Compound, Space group, System, Theory, Remark, Result
cubic GaAs, -, "selenium-for-arsenic substitution, minimum-energy configuration at every charge state", DD-r2SCAN, -, "principal value of the isotropic elastic dipole tensor, P, for q = +1 and EF = E_VBM (positive = expansive) 1.9 eV"
zinc blende InP, F-43m, "osmium-for-indium substitution, minimum-energy configuration at every charge state", DD-r2SCAN, -, "principal value of the isotropic elastic dipole tensor, P, for q = +1 and EF = E_VBM (positive = expansive) -6.5 eV"
zinc blende ZnS, F-43m, "silver-for-zinc substitution, minimum-energy configuration at every charge state", HSE06 hybrid DFT, not checked against measurements, "principal value of the isotropic elastic dipole tensor, P, for q = -1 and EF = E_VBM (positive = expansive) 3.3 eV"
zinc blende CdTe, F-43m, "tin-for-cadmium substitution, minimum-energy configuration at every charge state", HSE06 hybrid DFT, not checked against measurements, "principal value of the isotropic elastic dipole tensor, P, for q = 0 (positive = expansive) 5.1 eV"
diamond-cubic Ge, Fd-3m, "Os on Ge's site, in its lowest form at each charge", HSE06 hybrid DFT, -, "principal value of the isotropic elastic dipole tensor, P, for q = 0 (positive = expansive) -1.6 eV"